Computed values

1. In6CPN [P-1]: HSE06 (remark: doubtful: it includes the strain energy of another functional's geometry) energy of mixing ΔE_mix (reference states: In6CN2 and In6CP2, both in space group C2/m) 28.42 meV/atom